Simulation summary

Formula	Space group	System	Functional	Remark	on-site force constant of Al along the softest direction [eV/Å²]	Al self-force constant in the principal direction of intermediate stiffness [eV/Å²]	on-site force constant of Al along the stiffest direction [eV/Å²]
BN (boron nitride)	F-43m, cubic	Al_i, charge +1	HSE06 hybrid DFT	from a small supercell, whose images affect the defect strongly	33.8	36.8	39.4